Computed values

FeBi$_{2}$F$_{8}$ (010) surface [C2/m, No. 12], 11.0 Å film
functional: r2SCAN+rVV10
remark: doubtful: it includes the strain energy of another functional's geometry
surface energy γ: 0.54 J m⁻²

Zr2AgAl [I4/mmm], (100) surface, 8.6 Å film
functional: EAM (force field)
surface energy γ: 1.35 J m⁻²

Au$_{3}$Ag$_{3}$Al$_{2}$ (10-10) surface [P-62m, No. 189], 18.8 Å film
functional: HSE06
remark: doubtful: it includes the strain energy of another functional's geometry
surface energy γ: 1.13 J m⁻²

UPdIn (10-10) surface [P-62m, No. 189], 6.2 Å film
functional: r2SCAN
remark: doubtful: it includes the strain energy of another functional's geometry
surface energy γ: 1.29 J m⁻²

LaIrAl$_{2}$ (11-20) surface [R3m, No. 160], 4.4 Å film
functional: LDA
remark: doubtful: it includes the strain energy of another functional's geometry
surface energy γ: 1.43 J m⁻²

Cu3InSe4 [I-42m], (100) surface, 5.6 Å film
functional: HSE06
remark: doubtful: it includes the strain energy of another functional's geometry
surface energy γ: 0.60 J m⁻²

Sc$_{2}$O (110) surface [I4$_{1}$/amd, No. 141], 10.8 Å film
functional: vdW-DF-cx
remark: doubtful: it includes the strain energy of another functional's geometry
surface energy γ: 2.02 J m⁻²

Sc$_{2}$PAs (11-20) surface [P6$_{3}$/mmc, No. 194], 3.8 Å film
functional: MACE-MPA-0 (machine-learned potential)
remark: doubtful
surface energy γ: 0.90 J m⁻²